DFT-HSE06 run on rhombohedral Rb3Na3As2 in R-3m, no. 166 finished: volume = 37.8 Å³/atom
MS-PBEl run on rhombohedral LiIrSSe in R3m, no. 160 finished: volume = 21.1 Å³/atom
DFT-HSE06 run on LuScB2O6 in R-3, +0.5% uniaxial strain along [0001] finished: volume = 10.7 Å³/atom
r²SCAN+SOC run on monoclinic In2AlGaN3Sb in Pm, no. 6 finished: volume = 16.9 Å³/atom